DFT results

Compound  Case  Method  Remark  Transition-state level on the energy profile, with the gas-phase reactant as zero [eV]
the reaction (CH3)2NNH2* → N(CH3)2* + NH2* on Ir(111) precovered with 3.1 acac per nm²  1.61 nm² cell, acac: acetylacetonate  rev-vdW-DF2  this method missed its lab check on clean surfaces' barriers; the layer has a lower arrangement that the search missed; the layer rearranges into a higher form than its reference, and a lower one may exist; the search may have missed a lower arrangement of the layer; any barrier to entering the layer is left out  -0.20
the reaction CH3CH(CH3)OH* → CH3CH(CH3)O* + H* on Rh(111) precovered with 3.0 PF3 per nm²  1.01 nm² cell  RPBE//rev-vdW-DF2  any barrier to entering the layer is left out  1.13
reaction Cu(hfac)(cod)* → Cu(cyclo[CCH2CH2CHCHCH2CH2CH])(hfac)* + H* on Al-terminated θ-CuAl2(001)  cod: 1,5-cyclooctadiene, hfac: hexafluoroacetylacetonate  RPBE//rev-vdW-DF2  a lower path, on which other bonds change too, may exist; it probably has a faster way to split  0.75
reaction SiH2I2* → SiH2I* + I* on Ru/Si-terminated CsCl-type RuSi(110) precovered with 14.4 Si per nm²  simulation cell of 0.97 nm² in the surface plane  RPBE//rev-vdW-DF2  -  1.10
reaction MoHCp(CO)3* → MoHCp(CO)2* + CO* on Mo(110) precovered with 1.7 (Cp) per nm²  simulation cell of 1.75 nm² in the surface plane  RPBE//rev-vdW-DF2  an earlier saddle may be higher  -2.65
CH3CH(CH3)OH* → CH3C(CH3)OH* + H* on ethylbenzene-precovered Ru(0001) (1.3 molecules/nm²)  1.59 nm² cell, PhEt: ethylbenzene  rev-vdW-DF2  this method missed its lab check on clean surfaces' barriers; any barrier to entering the layer is left out  -0.02